Computed values

* Y₂IrO₆ in P2₁2₁2₁: r2SCAN meta-GGA K0 78 GPa
* Pd(BF₄)F in P4/n: r2SCAN+rVV10 K0 44 GPa
* ordered InSb₀.₁₂₅As₀.₈₇₅ in F4̄3m: r2SCAN+rVV10 K0 58 GPa
* TiPt₆Ga in P4/mmm: r2SCAN meta-GGA K0 246 GPa
* MnPd₅S in P4/mmm: r2SCAN+rVV10 K0 166 GPa
* Ti₂V₂Co in I4/mmm: r2SCAN meta-GGA K0 158 GPa
* CuSbS3 in Pnma: r2SCAN+rVV10 K0 30 GPa
* LiNbO3-type MnTiO₃: r2SCAN+U K0 172 GPa; vs experimental value: bulk modulus 158 GPa (LiNbO3 structure (MnTiO3-II), single crystal, isothermal, K' assumed 4, diamond anvil cell XRD)
* Dy4Pd3AgBi4 in P-43m: r2SCAN meta-GGA K0 81 GPa
* Zr₃PbC in Pnma: r2SCAN meta-GGA K0 139 GPa
* Li₅Ba₂Cd₁₂ in R3̄m: r2SCAN+rVV10 K0 39 GPa
* SrZrSe₃ in Pnma: r2SCAN+rVV10 K0 52 GPa